First-principles data

Sr2HgGe (Fm-3m, no. 225); LDA (VWN); calculated bandgap 0.00 eV